MgZnGa4O8 (F-43m) was studied in GGA-PBEsol, where its V/N equals 10.6 Å³/atom. Mo3S4Se2 (Cm) was studied in PET-MAD-S 1.6+D3(BJ) (machine-learned potential), where its V/N equals 18.8 Å³/atom. Tl2Ti2AsPSe10 (Cm) was studied in GGA-PBE, where its V/N equals 30.6 Å³/atom. Within MACE-MPA-0 (machine-learned potential), InGa3Te4 (I422) is found to have a V/N of 29.9 Å³/atom.